DFT results

Within r²SCAN+rVV10 shifted to the HSE06 gap, trigonal dicesium cerium hexachloride (Cs2CeCl6) (space group P-3m1) is found to have a static index of refraction (electronic only) of 1.80, an ε∞ of 3.22, a refractive index at 589 nm of 1.86, a static electronic birefringence of 0.030, a birefringence value (Δn) at λ = 589 nm of 0.036 and an Abbe no. of 15.
cubic Rb2AgScI6 (space group Fm-3m) was studied in r²SCAN+rVV10 shifted to the HSE06 gap, where its static index of refraction (electronic only) equals 2.09, its ε∞ equals 4.35, its refractive index at 589 nm equals 2.22, its Abbe no. equals 9.4, its energy at which direct absorption first reaches 1 per micrometre equals 3.18 eV and its computed absorption onset relative to the band gap equals 0.04 eV.
Within r²SCAN+rVV10 shifted to the HSE06 gap, cubic ordered CdTe0.875Se0.125 (space group F-43m) is found to have a static index of refraction (electronic only) of 2.66, an ε∞ of 7.10, a refractive index at 589 nm of 2.91, an energy at which direct absorption first reaches 1 per micrometre of 1.42 eV, a computed absorption onset relative to the band gap of 0.03 eV and an energy at which direct absorption first reaches 10 per micrometre of 2.80 eV.
trigonal RbKPb2Sb2 (space group P3m1) was studied in r²SCAN shifted to the HSE06 gap+SOC, where its static index of refraction (electronic only) equals 3.79, its ε∞ equals 14.4, its refractive index at 589 nm equals 3.68, its static electronic birefringence equals 0.932, its birefringence value (Δn) at λ = 589 nm equals 1.145 and its energy at which direct absorption first reaches 1 per micrometre equals 0.36 eV.
Within r²SCAN shifted to the HSE06 gap, tetragonal Ba3Hf2O5S2 (space group I4/mmm) is found to have a static index of refraction (electronic only) of 2.14, an ε∞ of 4.58, a refractive index at 589 nm of 2.20, a static electronic birefringence of 0.026, a birefringence value (Δn) at λ = 589 nm of 0.034 and an Abbe no. of 25.
C10H24BrN2NaO5 (space group C2) was studied in r²SCAN+rVV10 shifted to the HSE06 gap, where its static index of refraction (electronic only) equals 1.61, its ε∞ equals 2.59, its refractive index at 589 nm equals 1.62, its static electronic birefringence equals 0.033, its birefringence value (Δn) at λ = 589 nm equals 0.035 and its Abbe no. equals 53.
trigonal SrFeIO6 (space group P312) was studied in r²SCAN shifted to the HSE06 gap, where its static index of refraction (electronic only) equals 1.84, its ε∞ equals 3.40, its refractive index at 589 nm equals 1.88, its static electronic birefringence equals 0.103, its birefringence value (Δn) at λ = 589 nm equals 0.120 and its Abbe no. equals 30.
rhombohedral Tl2PbMnO6 (space group R3) was studied in r²SCAN shifted to the HSE06 gap, where its static index of refraction (electronic only) equals 2.83, its ε∞ equals 8.01, its refractive index at 589 nm equals 3.37, its static electronic birefringence equals 0.115, its birefringence value (Δn) at λ = 589 nm equals 0.192 and its energy at which direct absorption first reaches 1 per micrometre equals 1.65 eV.
orthorhombic TlTi2F7 (space group Cmmm) was studied in r²SCAN+U shifted to the HSE06 gap, where its static index of refraction (electronic only) equals 1.67, its ε∞ equals 2.78, its refractive index at 589 nm equals 1.69, its static electronic birefringence equals 0.035, its birefringence value (Δn) at λ = 589 nm equals 0.037 and its Abbe no. equals 43.
Within r²SCAN+U+rVV10 shifted to the HSE06 gap, tetragonal NaFeBr4 (space group P-42c) is found to have a static index of refraction (electronic only) of 1.78, an ε∞ of 3.17, a refractive index at 589 nm of 1.88, a static electronic birefringence of 0.012, a birefringence value (Δn) at λ = 589 nm of 0.019 and an Abbe no. of 8.8.
tetragonal GdBi2O4At (space group P4/mmm) was studied in r²SCAN shifted to the HSE06 gap, where its static index of refraction (electronic only) equals 2.57, its ε∞ equals 6.61, its refractive index at 589 nm equals 2.84, its static electronic birefringence equals 0.145, its birefringence value (Δn) at λ = 589 nm equals 0.278 and its energy at which direct absorption first reaches 1 per micrometre equals 1.83 eV.
monoclinic C10H5Ag2N3O4 (space group Cc) was studied in r²SCAN+rVV10 shifted to the HSE06 gap, where its static index of refraction (electronic only) equals 1.93, its ε∞ equals 3.73, its refractive index at 589 nm equals 2.01, its static electronic birefringence equals 0.445, its birefringence value (Δn) at λ = 589 nm equals 0.521 and its Abbe no. equals 14.
Within r²SCAN+rVV10 shifted to the HSE06 gap, rhombohedral TlErSe2 (space group R-3m) is found to have a static index of refraction (electronic only) of 2.76, an ε∞ of 7.59, a refractive index at 589 nm of 3.02, a static electronic birefringence of 0.114, a birefringence value (Δn) at λ = 589 nm of 0.150 and an energy at which direct absorption first reaches 1 per micrometre of 2.88 eV.
Within r²SCAN+rVV10 shifted to the HSE06 gap, monoclinic KSbI4 (space group C2/m) is found to have a static index of refraction (electronic only) of 2.44, an ε∞ of 5.98, a refractive index at 589 nm of 2.80, a static electronic birefringence of 0.118, a birefringence value (Δn) at λ = 589 nm of 0.154 and an energy at which direct absorption first reaches 1 per micrometre of 2.31 eV.
hexagonal RbCeSe2 (space group P63/mmc) was studied in r²SCAN+rVV10 shifted to the HSE06 gap, where its static index of refraction (electronic only) equals 2.06, its ε∞ equals 4.26, its refractive index at 589 nm equals 2.13, its static electronic birefringence equals 0.092, its birefringence value (Δn) at λ = 589 nm equals 0.109 and its Abbe no. equals 22.
Within r²SCAN shifted to the HSE06 gap, rhombohedral Ba3Ho4O9 (space group R32) is found to have a static index of refraction (electronic only) of 1.94, an ε∞ of 3.75, a refractive index at 589 nm of 1.97, a static electronic birefringence of 0.026, a birefringence value (Δn) at λ = 589 nm of 0.031 and an Abbe no. of 37.